Within r2SCAN+rVV10, a 2-atom palladium cluster on the bare (110) surface of rutile TiO2 (lowest-energy structure lying parallel to the surface) (remark: depends on the slab's thickness) is found to have a shortest Pd-Pd distance in the cluster of 2.62 Å, a closest contact with a surface O atom of 2.05 Å, a net Bader charge of the cluster of 0.36 e, a Σm_Hirshfeld over the cluster atoms (spin only) of 0.0 μ_B and an adhesion energy of the cluster to the support, without cluster relaxation energy (positive = attractive) of 3.28 eV.
monoclinic P21/c HfO2 co-doped with Ga (9.38%) and V (9.38%) on the cation sublattice (no applied stress, one SQS realization with cell contents Hf26Ga3V3O64) was studied in DFT-PBEsol (remark: not checked against measurements), where its ⟨ε_∞⟩ equals 5.29.